A (11-20)-oriented surface of hexagonal Ti$_4$InGeN$_2$ (P-6m2) (thickness t = 7.6 Å) was studied in LDA, where its N(E) within ~0.2 eV of E$_F$ equals 0.586 states/eV per atom. Within HSEsol, a (110) film of AgBr (about 14 Å thick) is found to have a conduction band minimum below the vacuum level of 4.36 eV. Within r²SCAN, the point defect $\mathrm{Lu_{V}}$ in rutile vanadium dioxide (P4$_2$/mnm) (1 of 8 replaced) is found to have a substitutional energy of -1.78 eV. The point defect $\mathrm{Sn_{Al}}$ (site 4 of 4) in monoclinic ordered Ga$_{0.5}$Al$_{0.5}$As$_{0.125}$Sb$_{0.875}$ (Cm) (1 of 12 replaced) was studied in r²SCAN, where its lattice parameter along the a axis equals 14.34 angstrom, its cell parameter along the b axis equals 4.351 angstrom, its lattice constant c equals 14.96 angstrom, its doped-site bond distance d$_{avg}$, averaged over the 4 nearest neighbours equals 2.794 angstrom and its change in average atomic volume equals 1.370 %. A (100)-oriented surface of orthorhombic BeZnS$_2$ (Pna2$_1$) (thickness t = 12.4 Å) was studied in LDA, where its conduction band minimum below the vacuum level equals 3.39 eV. cubic ZrRh$_3$B (Pm-3m) was studied in BLYP, where its theoretical HOMO-LUMO energy gap ΔE$_{HL}$ equals 0.000 eV. Within r²SCAN, the neutral point defect $\mathrm{v_{Al}}$ in tetragonal ordered ZrIn$_{0.5}$Al$_{0.5}$ (P4/mmm) (cell size N$_{atoms}$ = 32) is found to have a mean outward NN displacement Δr around the defect of -0.013 angstrom and a greatest distance moved by any host atom of 0.060 angstrom. A (11-20)-oriented surface of rhombohedral RuCo$_3$Cu (R3m) (thickness t = 6.3 Å) was studied in r²SCAN (remark: doubtful: it includes the strain energy of another functional's geometry), where its surface energy γ equals 2.30 J m⁻². A (110)-oriented surface of cubic cesium hexafluorotitanate (Cs$_2$TiF$_6$) (Fm-3m) (thickness t = 6.4 Å) was studied in optB88-vdW, where its valence band maximum below the vacuum level equals 8.27 eV. The neutral point defect $\mathrm{Va_{In}}$ in cubic NbV$_4$In (F-43m) (supercell size: 24 atoms, reference: pure elements) was studied in HSE06 (remark: doubtful: it includes the strain energy of another functional's geometry), where its defect formation energy equals 4.84 eV. trigonal CsHgTlCl$_6$ (P312) was studied in HSE06, where its theoretical lowest direct bandgap equals 3.396 eV. Within r²SCAN, the point defect $\mathrm{Rh_{Ge}}$ in LiNbO3-type zinc metagermanate (R3c) (12.5% Rh-doped) is found to have a theoretical maximum gap around the Fermi energy of 1.645 eV and a theoretical HOMO-LUMO energy gap ΔE$_{HL}$ of 0.292 eV. Within SG4, the point defect $\mathrm{Nb_{Cd}}$ in B1 cadmium selenide (1 of 16 replaced) (remark: doubtful) is found to have a substitutional energy of 0.33 eV. A (100)-oriented surface of monoclinic bismuth selenide (Bi$_2$Se$_3$) (P2$_1$/m) (thickness t = 14.4 Å) was studied in WC (remark: doubtful: it includes the strain energy of another functional's geometry), where its surface energy γ equals 0.13 J m⁻². The point defect $\mathrm{N_{O}}$ (site 2 of 2) in rhombohedral ZnCr$_2$SnO$_6$ (R3) (1 of 24 replaced) was studied in r²SCAN, where its substitutional energy equals 4.14 eV. Within optB88-vdW, a (001)-oriented surface of orthorhombic TiTaB$_3$ (Cmcm) (thickness t = 10.7 Å) (remark: doubtful: it includes the strain energy of another functional's geometry) is found to have a surface energy γ of 3.86 J m⁻².